First-principles data

Task: estimate the revTPSS result for Pb2Cd2S3Te (R3m) (remark: doubtful: it includes the strain energy of another functional's geometry).
Answer: formation enthalpy -0.36 eV/atom

Q: What does GGA-PBEsol give for AlGa3AsSb3 (P3m1) (uniaxially strained by -1% along [11-20])?
A: The N(E) within ~0.2 eV of EF is 0.036 states/eV per atom, the energy relative to the unstrained structure is 0.703 meV/atom and the longitudinal stress in uniaxial tension (+) or compression (−) is -0.842 GPa.